According to HISS, interstitial carbon near the interfaces of SiO2 with the two polar faces of 4H-SiC (model 3) (5.0 Å into amorphous SiO2 from interface 2 (C face, (000-1), of 4H-SiC), bonded to 1 O + 1 Si at charge +2 and to 1 O + 2 Si at charge -2) (remark: one site in one model; includes a wider rearrangement of the stack; not converged with the cell's size; the same calculation in HSE06 missed its lab check) has a +2/0 CTL referenced to the 4H-SiC VBM of 0.48 eV.

According to LAK on r2SCAN geometries, a Ga atom (bonded to 4 O; 3.11 Å from the defect) at interstitial H (charge +1; as a hydroxyl; nearest metals Ga at 2.4 Å, Ga at 2.7 Å, Ga at 3.1 Å, Ga at 3.3 Å and Ga at 3.3 Å) in Ga2O3 (amorphous) (remark: such values missed their lab check; a learned potential made the glass) has a ⁷¹Ga QCC (C_Q) of -21.5 MHz.

According to r2SCAN, the recoil ejection of H from the surface of Si(100)-(2×1), with one H on each dimer atom, then modified (added HCl: 1.7 per nm²) (kick along the outward normal to the H atom, which has 1 H-Si bond to the surface and lies 0.56 Å below the highest atom, 1.18 nm² cell at 0 K) (remark: this method missed its lab check on differences between elements' cohesive energies) has an unrelaxed removal energy of neutral H (all atoms fixed) of 3.50 eV.

According to r2SCAN+rVV10, amorphous Si2N2O with 1.7 NH2, 3.4 OH and 3.4 NH per nm², after adsorbing 5.1 HCl per nm² (simulation cell with a 1.18 nm² cross-section parallel to the surface) (remark: a rebuilt layer, which a real surface needn't reach; one patch of a glass that a learned potential made; the starting surface has a lower form) has a highest occupied state of the slab's upper half relative to the vacuum level of -6.79 eV and a lowest unoccupied eigenvalue of the upper half of the slab, aligned to the vacuum level of -1.79 eV.